Task: estimate the r2SCAN result for pyrochlore Re₂Cd₂O₇.
Answer: largest atomic moment 0.90 μB, magnetisation 0.00 T, size of the spin polarisation at Fermi level 0.00 % and lead of parallel spins over the best other order -4 meV per magnetic atom

Q: What does r2SCAN+rVV10 give for tetragonal Nb₂Hf₂Ba₃KO₁₂ (P4/mmm, No. 123)?
A: The spin polarisation of the current, negative for the minority spin is 50 %, the root-mean-square Fermi velocity is 4.81 10⁵ m/s, the lowest plasma frequency of any direction is 0.23 eV, the resistivity times mean free path is 59.0 10⁻¹⁶ Ω m², the resistivity times mean free path, along the best axis is 39.9 10⁻¹⁶ Ω m² and the plasma frequency along a is 2.53 eV.